Within PBE0-D3(BJ), gaseous Ba(MeCp)2 is found to have a shortest center-to-ligand Ba-C distance of 2.901 Å, a longest Ba–C distance from central atom to ligand of 2.950 Å, an IAO atomic charge at the Ba center of 1.93 e and a Bader charge of the central Ba atom of 1.45 e.